Calculated properties

Crystal & Space group & Case & Method & Result \\
\hline
monoclinic ZrTeSe$_4$ & C2/m & +3% (100) biaxial strain & HSE06+D3 & m$_e$* 0.15 m_0 \\
monoclinic VNbSe$_4$ & Pm & - & PBEsol+SOC & magnetization M 0.27 μ_B/atom \\
UPt4B & P6/mmm & +0.5% biaxial strain in the (11-20) plane & PET-OMat-S (machine-learned potential) & mean atomic volume 16.6 Å^3/atom \\
tetragonal CdZnK$_6$H$_{10}$ & I$\bar{4}$2m & +2% (001) biaxial strain & r2SCAN & perpendicular strain ε$_⊥$ along the (001) normal -1.321 % \\